We ran r2SCAN+rVV10 on monoclinic protactinium pentachloride (PaCl₅) (C2/c) and found that its formation energy is -2.16 eV per atom. Experimentally, PaCl5 (C2/c) has a formation enthalpy of -1145 kJ/mol (single crystal, 298 K). When cubic V₂SiO₄ (Fd3̄m) is calculated with r2SCAN+U, the formation energy is -2.61 eV per atom. When ZrCl4 (P2/c) is calculated with r2SCAN+rVV10, the formation energy is -2.16 eV per atom. Measurements on it find a formation enthalpy of -233 kcal/mol (298 K). We ran r2SCAN+U on monoclinic MnCsHP₃O₁₀ (C2) and found that its formation energy is -2.33 eV per atom. When tetragonal HfSiS (P4/nmm) is calculated with r²SCAN, the formation energy is -1.26 eV per atom. We ran r²SCAN on BaCu3V2O8(OH)2 (C2/m) and found that its formation energy is -1.86 eV per atom. We ran r2SCAN+U on Fe3O2(BO3) (Pbam) and found that its formation energy is -1.91 eV per atom. We ran r2SCAN+U on monoclinic NbMnLaCaO₆ (Pc) and found that its formation energy is -3.19 eV per atom.